Within HSE06+D3(BJ), S2 Sn1 in P4_2/nmc is found to have a calculated E_gap of 2.09 eV. Measurements on S2 Sn1 (P-3m1) find a band gap of 2.2 eV (298 K, direct).
A neutral missing Pt atom (v_Pt) (site 3 of 4) in Ca2 Ga1 P3 Pt7 in I-4m2 (26 atoms/cell) was studied in r2SCAN, where its D(E) averaged from about 0.4 eV below to about 0.4 eV above EF equals 0.338 states/eV per atom.
Ga1 Pd2 Sc1(10-10) in P6_3/mmc (11.1 Å thick) was studied in HSE12s, where its calculated E_gap equals 0.00 eV.
B on the C site (B_C) (site 3 of 3) in Ag1 C4 N3 in Ima2 (substituted fraction x = 1/32) was studied in BEEF-vdW, where its calculated largest gap near EF equals 3.023 eV and its calculated HOMO-LUMO gap equals 0.150 eV.
Ga on the Sb site (Ga_Sb) (site 1 of 2) in Co1 Mn1 Sb1 in Fm-3m (substituted fraction x = 1/8) was studied in r2SCAN, where its length of lattice vector a equals 11.59 Å, its average distance from the dopant site to its 10 nearest neighbors equals 2.718 Å and its relative change in volume per atom equals -2.093 %.
Within PBEsol, face-centered cubic Rh is found to have a length of lattice vector a of 3.780 Å. In experiments on it, a = 3.79 Å (fcc).
Within DD-RSH-CAM, a neutral missing Cl atom (v_Cl) (site 3 of 4) in Cl4 Cu1 Li3 in R3m (32 atoms/cell) (remark: doubtful) is found to have a calculated largest gap near EF of 2.856 eV.
Within MACE-MPA-0+D3(BJ) (machine-learned potential), double perovskite Ca2ScOsO6 (remark: not the ground state) is found to have a formation enthalpy of -2.74 eV/atom.
AgAuNi6In2 in Cm was studied in r2SCAN (remark: doubtful: it includes the strain energy of another functional's geometry), where its formation enthalpy equals 0.08 eV/atom.
Within r2SCAN+rVV10, neutral interstitial Sn (Sn_i) in Mo1 Sn1 Te4 in P-6m2 (24 atoms/cell) is found to have a largest displacement of a host atom of 0.679 Å.
Within r2SCAN, C1 Mo1 W1(10-10) in P-3m1 (5.3 Å thick) is found to have a D(E) averaged from about 0.2 eV below to about 0.2 eV above EF of 0.805 states/eV per atom.
O2 Pb1(001) in Pnma (11.3 Å thick) was studied in r2SCAN, where its electron affinity (EA) equals 7.46 eV.
Within r2SCAN+D3(BJ), a two-dimensional (2D) nanosheet of Ni1 O2 in P6_3mc (4L) is found to have an electron effective mass m* of 0.81 m0.
Within r2SCAN, ordered Hf2Te0.5S0.5 in Amm2 is found to have a D(E) averaged from about 0.4 eV below to about 0.4 eV above EF of 0.382 states/eV per atom.
N substituting for O (next to 2 Te) in CaTeO4 in Pbcn (1 in 32) was studied in PBEsol, where its substitution energy E_sub equals 4.57 eV.
Within PBEsol, ordered Mn3Al0.5Ga0.5 in P4/mmm (remark: doubtful: the cell and its end members may not have kept one structure) is found to have a mixing enthalpy with respect to Pm-3m Mn3Ga and Pm-3m Mn3Al of -19.79 meV/atom.
Within r2SCAN, Au3 K1 Sn3(100) in Pmmn (9.3 Å thick) is found to have a surface energy per unit area of 0.49 J/m^2.
Within r2SCAN, D019 Fe3Ge(10-11) in P6_3/mmc (9.0 Å thick) is found to have a calculated E_gap of 0.00 eV.
Within r2SCAN+rVV10, Cl substituting for Se in Pb4S3Se in Pmmm (1 in 4) is found to have a calculated largest gap near EF of 0.490 eV and a calculated HOMO-LUMO gap of 0.000 eV.
Within HSE06, Sc on the Ca site (Sc_Ca) (12-fold site) in As1 Ca2 H1 in Cmcm (substituted fraction x = 1/16) (remark: doubtful: it includes the strain energy of another functional's geometry) is found to have a substitution energy E_sub of 0.57 eV.
Within r2SCAN0, a neutral Cu vacancy in Cs2AgCuO4 in Amm2 (32-atom cell) (remark: doubtful) is found to have a calculated largest gap near EF of 1.944 eV.
B on the Si site (B_Si) in reidite (ZrSiO4) in I4_1/a (substituted fraction x = 1/10) was studied in r2SCAN+D3(BJ) (remark: doubtful: it includes the strain energy of another functional's geometry), where its substitution energy E_sub equals 4.71 eV.
CaAu2Zn5 in Immm was studied in vdW-DF3-opt2 (remark: doubtful: it includes the strain energy of another functional's geometry), where its formation enthalpy equals -0.32 eV/atom.
Within HSE06, a neutral Nb antisite on the Ta site (Nb_Ta) (3-fold site) in ordered Ta0.5Nb0.5C in P31m (36 atoms/cell) is found to have a D(E) averaged from about 0.4 eV below to about 0.4 eV above EF of 0.337 states/eV per atom.
Ge on the As site (Ge_As) (site 2 of 4) in As6 Mn4 S3 in R3m (substituted fraction x = 1/12) was studied in rMS-RPBEl (remark: doubtful: it includes the strain energy of another functional's geometry), where its substitution energy E_sub equals 0.38 eV.
The (100) surface of Sc5CO5 in C2/m (14.2 Å film) was studied in HSEsol, where its D(E) averaged from about 0.2 eV below to about 0.2 eV above EF equals 0.353 states/eV per atom.
As substituting for S (6-fold site) in AgBi2S3F in P21/m (1 in 12) was studied in HSE06 (remark: doubtful: it includes the strain energy of another functional's geometry), where its substitution energy E_sub equals 1.58 eV.
Within PBEsol, a neutral missing Ti atom (v_Ti) (15-fold site) in Ga3 Nb3 Sb3 Ti7 in P-62m (32-atom cell, chemical potentials of the pure elements) is found to have a defect formation enthalpy ΔHf of 1.77 eV.
Within PBEsol, Ga1 In2 Pt1 Zr4 in I4/mmm is found to have a speed of sound (longitudinal, polycrystalline) of 4.505 km/s, an aggregate shear-wave velocity VS of 2.374 km/s and an elastic Debye temperature θD of 293.2 K.
Within LDA, a neutral Ni antisite on the In site (Ni_In) in Au2 In1 Ni1 in P4/mmm (32-atom cell, chemical potentials of the pure elements) (remark: doubtful: it includes the strain energy of another functional's geometry) is found to have a defect formation enthalpy ΔHf of 1.18 eV.
Al5 Ni4 Rh1(110) in P4/mmm (4.1 Å thick) was studied in r2SCAN, where its D(E) averaged from about 0.2 eV below to about 0.2 eV above EF equals 0.675 states/eV per atom.
Fe substituting for V in B2 VRu in Pm-3m (1 in 16) was studied in PBEsol, where its D(E) averaged from about 0.4 eV below to about 0.4 eV above EF equals 1.375 states/eV per atom, its spin polarization near the Fermi level equals -8.68 %, its net spin magnetisation per cell equals 2.306 μ_B and its maximum site-projected spin moment equals 2.698 μ_B.